Computed values

## CdIn2Te2Se2 (space group C2)
LDA results
lowest optical phonon frequency at Γ (imaginary shown as negative): 49.19 cm⁻¹

## tetragonal AgPd2W (space group P4/mmm)
MACE-MPA-0 (machine-learned potential) results
B0: 159 GPa

## trigonal ZnSn2Pb2Te5 (space group P3m1)
r2SCAN+SOC results
V/N: 33.5 Å³ per atom

## cubic ZnPtHfMg (space group F-43m), at 5 GPa
HSE06 results
V/N: 16.4 Å³ per atom